Computed values

Calculations on Tl2HgSnTe4 (100) (I-42m) (12.6-Å-thick slab) with HISS+SOC yield an electron affinity of 4.57 eV. Calculations on Ba3Se2Po (10-10) (P-3m1) (12.3-Å-thick slab) with DFT-PBEsol yield an electron affinity of 2.71 eV. Calculations on a sheet of TiSnPtS6 (R3) (2 layers) with rVV10 (remark: doubtful) yield an electron affinity of 5.63 eV. Calculations on an ultrathin sheet of SnBr2 (P-3m1) (1 monolayer) with DFT (LDA) yield an electron affinity of 4.61 eV. Calculations on pyrite-type LiO2 (001) (9.6-Å-thick slab) with rev-vdW-DF2 yield an electron affinity of 4.87 eV. Calculations on the (100) surface of Ba2MgP2 (Cmc21) (8.9 Å film) with DFT (r2SCAN) yield an electron affinity of 2.29 eV. Calculations on the (10-10) surface of KPbBi (P63mc) (4.0 Å film) with DFT-PBEsol yield an electron affinity of 3.83 eV. Calculations on HfTeH2 (11-20) (R3m) (5.3-Å-thick slab) with DFT (LDA) yield an electron affinity of 4.36 eV. With BEEF-vdW, we obtain for SrIn2N2 (11-20) (P6_3/mmc) (7.0-Å-thick slab) an electron affinity of 3.28 eV. Calculations on a sheet of In2TeS (R3m) (2 layers) with r2SCAN+SOC (remark: doubtful) yield an electron affinity of 5.00 eV. With DFT-PBEsol, we obtain for ordered CdSe0.5Te0.5 (100) (P4/nmm) (4.2-Å-thick slab) an electron affinity of 4.14 eV. With r2SCAN+rVV10, we obtain for the (010) surface of Cd3Zn2Te5 (Cm) (6.7 Å film) an electron affinity of 3.54 eV. With DFT (LDA), we obtain for a film with its surfaces parallel to the (0001) planes of LaBr3 (t ≈ 11 Å, outermost Br atoms replaced with Cl) an electron affinity of 3.16 eV. Calculations on an ultrathin sheet of NbO2I (Pnma) (1 monolayer) with r2SCAN+rVV10 yield an electron affinity of 4.78 eV. Calculations on InGaTe3 (100) (C2) (6.4-Å-thick slab) with WC yield an electron affinity of 4.62 eV. Calculations on CdHg3S2Te2 (11-20) (R3m) (10.9-Å-thick slab) with DFT-PBEsol yield an electron affinity of 4.67 eV.